First-principles data

compound & system & functional & remark & result \\
\hline
bare RuO2(110) & ordered monolayer of the thiol C6H6S (R-SH → RS* + H*, R = phenyl, H* on a surface anion), 3.4 molecules per nm², 2 per cell & r2SCAN+rVV10 on rev-vdW-DF2 geometries & not checked against measurements; r2SCAN+rVV10's magnetism here may be an artefact; without spin, though the layer may be magnetic & reaction energy per molecule (from the uncoated surface and the gas, negative if favourable) -2.44 eV \\
amorphous In-Zn oxide (In:Zn = 2:1) & In atom (bonded to 6 O at 2.09 to 2.40 Å), defect-free, quenched sample 5 & LAK on r2SCAN geometries & such values missed their lab check, which had only other elements; a learned potential made the glass & quadrupole coupling C_Q of ¹¹⁵In 164 MHz \\